Simulation summary

polar orthorhombic (Pca21) HfO2 with La on 6.25% of the cation sites and Ta on 6.25% of the cation sites, clamped to the polar phase's (001) plane at 0% biaxial strain, in its own lowest orientation, one quasi-random Hf28La2Ta2O64 cell
functional: HSE06 on r2SCAN+rVV10 geometries
remark: not checked against measurements
highest occupied level relative to that of the polar Pca2_1 film, aligned at the anions: 0.00 eV
CBM position referenced to the CBM of the polar Pca21 film, using anion alignment: 0.00 eV

GaN(10-10), with one F on each top Ga and one H on each top N, etch step *GaF + HF(g) → *GaF-F + H (on 1 N) (HF splitting its H-F bond), 0.99 nm² cell
functional: rev-vdW-DF2//r2SCAN+rVV10
remark: not checked against measurements
adsorption energy ΔE_ads of the unreacted species (more negative = more strongly bound): -0.51 eV
ΔE_rxn from isolated reactants to product: 0.36 eV

the reaction Ru(CH2CHCH2)2(cod)* → Ru(CH2CHCH2)2* + cod* on Ru(0001) precovered with 10.1 H per nm², 1.59 nm² cell, cod: 1,5-cyclooctadiene
functional: harmonic transition-state theory on rev-vdW-DF2
remark: this method missed its lab check on clean surfaces' barriers; the search may have missed a lower arrangement of the layer; DFT didn't follow the whole path; may be too fast, as any rise to the separated fragments isn't counted
log₁₀ of the forward rate constant kf (s⁻¹) at 200 °C: -3.3
log₁₀ of the forward rate constant kf (s⁻¹) at 300 °C: -0.2
log₁₀ of the forward rate constant kf (s⁻¹) at 400 °C: 1.9
log10 of the reactive sticking probability at 300 °C, assuming no blocking by the layer: -6.4

amorphous oxide with a metal composition of In:Ga:Zn = 1:2:1, O atom (bonded to 1 In and 2 Ga; 2.12 Å from the defect) at interstitial H (charge +1; as a hydroxyl; nearest metals Ga at 2.4 Å, Zn at 2.6 Å, Ga at 2.7 Å, Ga at 3.3 Å and In at 3.4 Å)
functional: r²SCAN
remark: such values missed their lab check; a learned potential made the glass; the sign means little, as η is near 1
¹⁷O quadrupole coupling constant (C_Q): -3.90 MHz
EFG asymmetry parameter η: 0.91